Calculations on ordered ZnS₀.₆Te₀.₄ [C2, #5] (-1.5% [010] uniaxial strain) with HSE yield a lattice constant a of 12.81 Å, a lattice constant b of 5.624 Å, a lattice constant c of 9.072 Å, a density of 4.869 g/cm³, a mean distance to the nearest neighbour of 2.415 Å and a shortest distance from Zn to its first shell of neighbours of 2.360 Å. With r²SCAN, we obtain for TiV3C2P2 [P3m1] a lattice constant a of 3.092 Å, a lattice constant c of 10.98 Å, a density of 5.234 g/cm³ and a mean distance to the nearest neighbour of 2.166 Å. Calculations on Ru₂AgCu₃ [Amm2, #38] (P = 6 GPa) with r²SCAN yield a lattice constant a of 4.409 Å, a lattice constant b of 2.499 Å, a lattice constant c of 14.15 Å, a density of 10.66 g/cm³, a mean distance to the nearest neighbour of 2.499 Å and a shortest distance from Ru to its first shell of neighbours of 2.499 Å. Calculations on Cs2MgCdP2 [P-4m2] with HSE yield a lattice constant a of 4.516 Å, a lattice constant c of 8.818 Å, a density of 4.289 g/cm³, a mean distance to the nearest neighbour of 2.980 Å and a mean distance from P to its 4 nearest neighbours of 2.688 Å.